Compound & Symmetry & System & Method & Remark & Classical migration barrier in the [001] direction (no zero-point correction) [eV] & Activation energy for migration parallel to [001] including r2SCAN zero-point energy [eV] \\
\hline
iridium oxide & #136 & migration of the Ar interstitial & PBEsol on rescaled r2SCAN geometries & not checked against measurements; the small cell strains the saddle, raising its energy & 0.25 & 0.23 \\